Simulation summary

Q: What does LDA give for a 2D form of RhSbS3 [P21/m, #11] (1 ML) (remark: doubtful: it includes the strain energy of another functional's geometry)?
A: The formation energy from the elements is -0.5 eV atom⁻¹.

Q: What does HSE06 give for the SrAg2Al2 (110) surface [P4/nmm, #129] (t_film = 6.6 Å)?
A: The calculated bandgap energy is 0.0 eV.

Task: estimate the HSE06 result for the (11-20) surface of Cd3ZnS2Te2 [P3m1] (8.5 Å film).
Answer: calculated lowest direct band-gap energy E_dir 2.426 eV

Task: estimate the PBEsol result for a Br-for-Te substitution (Br_{Te}) (4-fold site) in Cr4VTe8 [P-3m1, #164] (substituted fraction x = 1/16).
Answer: unit-cell parameter a 7.740 Å, c-axis length 5.931 Å, ⟨d⟩ from the doped site to its 4 NNs 2.659 Å and ΔV/V (per-atom volumes) 0.261 %

Q: What does PBEsol give for the La3Rh2PtSn3 (10-10) surface [P-62m, #189] (t_film = 19.4 Å)?
A: The density of electronic states g(E) within roughly 0.2 eV on either side of the Fermi level is 0.611 states/eV per atom.

Q: What does HSE06 give for HfZrMo [I4mm, #107] (remark: doubtful: it includes the strain energy of another functional's geometry)?
A: The formation energy from the elements is 0.1 eV atom⁻¹.

Q: What does HSE12 give for a neutral vacant Te site (Va_{Te}) (site 2 of 3) in Ga4Al4Te3Se5 [P3m1, #156] (48 atoms per supercell)?
A: The calculated largest eigenvalue gap in the neighborhood of the Fermi level is 0.725 eV and the calculated E_LUMO − E_HOMO is 0.725 eV.

Q: What does r2SCAN give for a Sr-for-Ba substitution (Sr_{Ba}) in BaPt2In [P63/mmc, #194] (substituted fraction x = 1/8)?
A: The unit-cell parameter a is 4.651 Å, the c-axis length is 11.02 Å, the ⟨d⟩ from the doped site to its 14 NNs is 3.592 Å and the ΔV/V (per-atom volumes) is -0.850 %.

Q: What does optPBE-vdW give for a neutral N-on-C antisite in HfZr3CN3 [Pm-3m] (32-atom cell, from the pure elements)?
A: The formation energy is -1.6 eV.

Task: estimate the r2SCAN+rVV10 result for the PtHg (110) surface [P4/mmm, #123] (t_film = 16.8 Å) (remark: doubtful).
Answer: density of electronic states g(E) within roughly 0.2 eV on either side of the Fermi level 0.316 states/eV per atom

Q: What does HISS give for La4Al3O10 [I4/mmm]?
A: The density of electronic states g(E) within roughly 0.4 eV on either side of the Fermi level is 0.096 states/eV per atom.

Task: estimate the HISS result for the Ag8Sn3 (100) surface [C2/m, #12] (t_film = 13.6 Å).
Answer: density of electronic states g(E) within roughly 0.2 eV on either side of the Fermi level 0.249 states/eV per atom

Q: What does MACE-MPA-0+D3(BJ) (machine-learned potential) give for a C-for-N substitution (C_{N}) (next to 2 Al and 2 Sc) in Sc5Al3N8 [P-4, #81] (substituted fraction x = 1/16)?
A: The substitutional energy is 3.8 eV.

Task: estimate the r2SCAN result for the Au5In2Sb2 (11-20) surface [P-3m1, #164] (t_film = 8.2 Å).
Answer: mean nearest-neighbor separation 2.755 Å, slab thickness d between the centres of the outermost atoms 6.476 Å and minimum interatomic distance 2.711 Å

Q: What does PBEsol give for Ti3IrCo2 [P-3m1, #164]?
A: The magnetic moment is 0.4 μB/atom.

Task: estimate the optB88-vdW result for a Sb-for-Sn substitution (Sb_{Sn}) in Pt9ZnSn2 [P4/mmm, #123] (substituted fraction x = 1/8).
Answer: density of electronic states g(E) within roughly 0.4 eV on either side of the Fermi level 0.513 states/eV per atom

Q: What does PBEsol give for an Al-for-Cu substitution (Al_{Cu}) in Cu6MnO8 [I4/mmm, #139] (substituted fraction x = 1/12) (remark: doubtful: the result may have an error that comes from the set-up or the analysis)?
A: The maximum local spin moment is 3.361 Bohr magnetons.

Q: What does HSE12s give for the RaPbTeO6 (11-20) surface [P312, #149] (t_film = 11.0 Å)?
A: The calculated lowest direct band-gap energy E_dir is 3.455 eV.

Task: estimate the r2SCAN result for a neutral Nb vacancy (site 4 of 4) in Ta2Nb4As3P3 [Cm] (36-atom cell).
Answer: mean radial displacement of the defect's first coordination shell (positive outward) -0.016 Å and maximum host-atom displacement 0.104 Å

Q: What does AM05 give for the Ti4Nb3Pt2 (10-10) surface [P-3m1, #164] (t_film = 7.7 Å)?
A: The density of electronic states g(E) within roughly 0.2 eV on either side of the Fermi level is 0.975 states/eV per atom.

Q: What does r2SCAN give for a slab cut parallel to the (11-20) plane of BaRhCu2 (≈8-Å-thick layer with the outermost Cu substituted by Ni, indices in the ordered crystal's lattice basis) (remark: doubtful)?
A: The workfunction is 3.1 eV.

Q: What does r2SCAN give for the MgGeSb2 (11-20) surface [P3m1, #156] (t_film = 8.9 Å)?
A: The ionisation energy is 4.9 eV.

Q: What does r2SCAN give for an O-for-N substitution (O_{N}) (site 1 of 2) in Mn2N (dimanganese nitride) [P-31m, #162] (substituted fraction x = 1/9)?
A: The unit-cell parameter a is 4.887 Å, the c-axis length is 4.395 Å, the ⟨d⟩ from the doped site to its 6 NNs is 2.003 Å and the ΔV/V (per-atom volumes) is 1.520 %.

Q: What does HSE06 give for a neutral Al vacancy in Ta2PdAl3 [P63/mmc] (36-atom cell)?
A: The density of electronic states g(E) within roughly 0.4 eV on either side of the Fermi level is 0.377 states/eV per atom.